When Si: the Si(001) surface with 4 Cl added and 2 Si removed, structure 69d7cc is calculated with PBEsol, the ΔE vs. initial structure is 0.66 eV.